When PtRu<sub>2</sub>GaAl<sub>2</sub> (100) in No. 65 (10.6 Å film) is calculated with r²SCAN+rVV10+SOC, the work function is 4.93 eV.
When a neutral H interstitial in PbGe in F-43m (32-atom cell, Ge-rich) is calculated with LDA, the defect formation energy is 0.81 eV.
We ran WC on L12 TiZn<sub>3</sub> (111) in No. 221 (6.7 Å film) (remark: doubtful: it includes the strain energy of another functional's geometry) and found that its surface energy is 1.66 J/m².
We ran GFN1-xTB (tight binding) on ordered Ga<sub>0.75</sub>Al<sub>0.25</sub>N in No. 6 and found that its elastic Debye temperature is 468.0 K.
We ran PBE+D3(BJ) on ordered Ge<sub>0.5</sub>Si<sub>0.5</sub>O<sub>2</sub> (100) in No. 31 (7.0 Å film) and found that its theoretical smallest direct gap is 1.026 eV.
We ran PBE on TaCrC<sub>2</sub> (11-20) in No. 187 (5.4 Å film) (remark: doubtful) and found that its mean distance to the nearest neighbour is 2.005 Å, its distance between the film's outermost nuclei is 3.975 Å and its shortest distance between two atoms is 1.979 Å.
When Rb<sub>2</sub>KScH<sub>6</sub> (110) in No. 225 (9.7 Å film) is calculated with PBEsol (remark: doubtful: it includes the strain energy of another functional's geometry), the surface energy is 0.28 J/m².
When a two-dimensional structure of ordered Bi<sub>2</sub>S<sub>1.5</sub>Se<sub>1.5</sub> in No. 12 (2 layers) is calculated with PBE+D3(BJ), the cleavage energy is 0.38 J/m².
When chalcopyrite CaGeN<sub>2</sub> (110) (5.7 Å film) is calculated with PBEsol, the ionization potential is 4.39 eV.
We ran LDA on ReSTe (001) in No. 216 (5.0 Å film) and found that its work function is 4.95 eV.
When ZnSnSe<sub>2</sub> in No. 6 is calculated with PBE, the theoretical gap between filled and empty levels is 0.160 eV.
When a neutral vacancy on the indium sublattice (site 2 of 3) in ordered In<sub>0.6</sub>Al<sub>0.4</sub>P<sub>0.6</sub>As<sub>0.4</sub> in No. 8 (30-atom cell, from the pure elements) is calculated with PBE+D3(BJ) (remark: doubtful: it includes the strain energy of another functional's geometry), the defect formation energy is 2.47 eV.
When anti-rutile Ti<sub>2</sub>N (001) (7.6 Å film) is calculated with PBE, the theoretical band gap is 0.00 eV.
When a substitutional zinc impurity at the palladium site in Ag<sub>4</sub>PdCuSn<sub>2</sub> in No. 6 (1 in 4) is calculated with r²SCAN, the density of states within about 0.4 eV of the Fermi level is 0.277 states/eV per atom.
When a substitutional antimony impurity at the cadmium site in defect chalcopyrite CdAl<sub>2</sub>Te<sub>4</sub> (1 in 5) is calculated with r²SCAN, the net spin moment of the cell is 0.999 μB and the largest spin moment on one atom is 0.224 μB.
We ran PBEsol on neutral hafnium on the zirconium site (next to 6 N) in HfZr<sub>2</sub>CN<sub>2</sub> in No. 156 (24-atom cell) and found that its density of states within about 0.4 eV of the Fermi level is 0.294 states/eV per atom.
We ran PBE on sphalerite ZnTe (110) (10.9 Å film) and found that its electron affinity is 3.59 eV. In the lab, ZnTe (zincblende, F-43m) shows an electron affinity of 3.53 eV.
We ran r²SCAN+D3(BJ) on Zn substituting for Al in In2AlGaTe4 in P3m1 (1 in 4) and found that its lattice constant a is 4.200 Å, its lattice constant c is 17.32 Å, its mean distance from the doped site to its 4 nearest neighbours is 2.612 Å and its change in volume per atom is -1.222 %.
When SrAg<sub>2</sub> in No. 74 is calculated with PET-OMat-S (machine-learned potential), the energy of formation is -0.31 eV per atom.
We ran AM05 on ordered AlP<sub>0.25</sub>As<sub>0.5</sub>Sb<sub>0.25</sub> (11-20) in No. 160 (4.1 Å film) and found that its theoretical smallest direct gap is 1.950 eV.
We ran PET-OMAD-S (machine-learned potential) on TiMo<sub>3</sub>CN<sub>3</sub> in No. 156 and found that its shear modulus (Hill average) is 178.6 GPa, its Young's modulus (Hill average) is 448.1 GPa, its elastic constant C11 is 523.1 GPa, its elastic constant C12 is 183.2 GPa, its elastic constant C13 is 175.2 GPa and its elastic constant C33 is 633.7 GPa.
We ran rVV10 on neutral tungsten on the selenium site (next to 3 Mo) in ordered W<sub>0.5</sub>Mo<sub>0.5</sub>Se<sub>2</sub> in No. 187 (24-atom cell, from the pure elements) and found that its defect formation energy is 5.60 eV.
We ran PBEsol on a neutral vacancy on the ruthenium sublattice in NbRu<sub>2</sub>Al in No. 225 (32-atom cell, from the pure elements) and found that its defect formation energy is 2.61 eV.
We ran PBEsol on Mg<sub>5</sub>Ge (10-10) in No. 155 (7.8 Å film) and found that its work function is 3.59 eV.